First-principles data

Compound & Space group & System & Functional & Remark & Result \\
\hline
Al4Si(001) surface & I4/m & 14.1 Å film & DFT-PBEsol & - & surface energy per unit area 1.01 J/m² \\
MgHg4Te5 & R3m & - & SevenNet-l3i5 (machine-learned potential) & - & volume 36.6 Å³/atom \\
MnFeAl2 & I-4m2 & V_{Al}⁰ (site 1 of 2), 36-atom cell, from the pure elements & PET-OMat-S (machine-learned potential) & - & formation enthalpy 2.26 eV \\
Ba6RhSb2 & P31m & neutral Rh interstitial, 27-atom cell, from the pure elements & DFT-r2SCAN & doubtful: it includes the strain energy of another functional's geometry & formation enthalpy -0.78 eV \\
La3Al2I2 & P-1 & Al_{I}⁰ (next to 5 La), 28-atom cell, from the pure elements & PET-MAD-S 1.6 (machine-learned potential) & - & formation enthalpy 4.29 eV \\
CaLaPtSi & Pm & - & DFT-HSE06 & - & D(E) averaged from about 0.4 eV below to about 0.4 eV above EF 0.543 states/eV per atom \\
V2RhPd2 & I4/mmm & - & vdW-DF2 & - & D(E) averaged from about 0.2 eV below to about 0.2 eV above EF 0.776 states/eV per atom \\
FeGeO3 clinopyroxene & C2/c & (001) surface, 5.0 Å film & HSE12 & doubtful: this k-mesh is coarse for a metal & E_vac − E_VBM 6.43 eV \\